DFT results

## Rb4RhGeCl12 [No. 123]
r2SCAN+rVV10 results
nearest neighbours (Ge–Cl): 2.30 Å
nearest neighbours (Rh–Cl): 2.31 Å
nearest neighbours (Rb–Cl): 3.43 Å

## TlBaLaBr6 [P-31c]
r2SCAN+rVV10 results
nearest neighbours (La–Br): 2.94 Å
nearest neighbours (Ba–Br): 3.21 Å
nearest neighbours (Tl–Br): 3.30 Å

## Nb3Al3N [No. 227]
DFT-r2SCAN results
nearest neighbours (Nb–N): 2.22 Å
nearest neighbours (Al–Al): 2.56 Å

## Na4NiSeO6 [No. 5]
r2SCAN+U results
nearest neighbours (Se–O): 1.83 Å
nearest neighbours (Ni–O): 2.11 Å
nearest neighbours (Na–O): 2.24 Å

## C14H18BrNO3S [P-1]
r2SCAN+rVV10 results
nearest neighbours (C–H): 1.08 Å
nearest neighbours (C–C): 1.39 Å
nearest neighbours (C–O): 1.43 Å
nearest neighbours (O–S): 1.43 Å
nearest neighbours (O–N): 1.46 Å
nearest neighbours (C–Br): 1.97 Å

## Sc(SO4)Cl [No. 129]
DFT-r2SCAN results
nearest neighbours (S–O): 1.47 Å
nearest neighbours (Sc–O): 2.07 Å
nearest neighbours (Sc–Cl): 2.45 Å

## LaTeF [No. 187]
DFT-r2SCAN results
nearest neighbours (La–F): 2.49 Å
nearest neighbours (La–Te): 3.37 Å

## Ca6Ag2Sn7 [No. 12]
DFT-r2SCAN results
nearest neighbours (Ag–Sn): 2.74 Å
nearest neighbours (Sn–Sn): 2.89 Å
nearest neighbours (Ca–Ag): 3.17 Å
nearest neighbours (Ca–Sn): 3.22 Å

## K2PbTeO6 [R3]
DFT-r2SCAN results
nearest neighbours (Te–O): 1.94 Å
nearest neighbours (Pb–O): 2.17 Å
nearest neighbours (K–O): 2.60 Å

## Dy5Tl3 [No. 193]
DFT-r2SCAN results
nearest neighbours (Dy–Tl): 3.14 Å

## C16H21AlClN [No. 2]
r2SCAN+rVV10 results
nearest neighbours (N–H): 1.03 Å
nearest neighbours (H–C): 1.08 Å
nearest neighbours (C–C): 1.39 Å
nearest neighbours (Al–C): 1.95 Å
nearest neighbours (Al–Cl): 2.22 Å

## La6Ga2Sn [No. 71]
DFT-r2SCAN results
nearest neighbours (Ga–Ga): 2.58 Å
nearest neighbours (La–Ga): 3.10 Å
nearest neighbours (La–Sn): 3.35 Å